{"formula": "AgLa2Ni2", "sg": "Cmmm, #65", "case": "(041) slab, NM calculation", "xc": "r2SCAN", "surface energy [J/m2]": 0.9}
{"formula": "Ni5Si", "sg": "Cmmm, #65", "case": "(151) slab", "xc": "r2SCAN", "surface energy [J/m2]": 2.3}
{"formula": "AlCoRh2", "sg": "Fm-3m, #225", "case": "(211) slab", "xc": "r2SCAN", "surface energy [J/m2]": 2.3}
{"formula": "NiCu3", "sg": "Pm-3m", "case": "(221) surface, no spin", "xc": "r2SCAN", "surface energy [J/m2]": 2.0}
{"formula": "ScNbGaC", "sg": "P-6m2", "case": "(0001) surface", "xc": "r2SCAN", "surface energy [J/m2]": 1.6}
{"formula": "half-Heusler NiSnZr", "sg": "F-43m, #216", "case": "(111) slab, NM calculation", "xc": "r2SCAN", "surface energy [J/m2]": 1.9}
{"formula": "GeP4SnZn2", "sg": "I-4, #82", "case": "(001) slab", "xc": "r2SCAN", "surface energy [J/m2]": 0.9}
{"formula": "NiO12P4Zn", "sg": "C2/c, #15", "case": "(10-2) slab", "xc": "r²SCAN+U", "surface energy [J/m2]": 1.0}
{"formula": "AsN3Sn", "sg": "P21, #4", "case": "(100) slab", "xc": "r2SCAN", "surface energy [J/m2]": 0.8}
{"formula": "Ca3Li4N6Si2", "sg": "C2/m, #12", "case": "(001) slab", "xc": "r2SCAN", "remark": "may be polar", "surface energy [J/m2]": 1.4}
{"formula": "Ni4O8Sr", "sg": "R-3m, #166", "case": "(01-18) slab", "xc": "r²SCAN+U", "surface energy [J/m2]": 0.9}
{"formula": "Fe4GaMn", "sg": "P-1, #2", "case": "(10-1) slab", "xc": "r2SCAN", "surface energy [J/m2]": 1.9}
{"formula": "wurtzite LaN", "case": "(10-10) slab", "xc": "r²SCAN+rVV10", "surface energy [J/m2]": 1.0}
{"formula": "As2Ba2Zn", "sg": "Ibam, #72", "case": "(010) slab", "xc": "r²SCAN+rVV10", "surface energy [J/m2]": 0.5}
{"formula": "Bi3S6Y", "sg": "P21/m, #11", "case": "(001) slab", "xc": "r²SCAN+rVV10", "surface energy [J/m2]": 0.4}
{"formula": "LaNiSi2", "sg": "Cmcm, #63", "case": "(100) slab, NM calculation", "xc": "r2SCAN", "surface energy [J/m2]": 1.5}